Sr$_{2}$AgBi [P4/mmm], started as P4/mmm (form 1); PET-OMAD-S (machine-learned potential); shear modulus (Hill average) 13.98 GPa; Young's modulus (Hill average) 36.53 GPa; elastic constant C11 41.29 GPa; elastic constant C12 27.29 GPa; elastic constant C13 22.11 GPa; elastic constant C33 58.35 GPa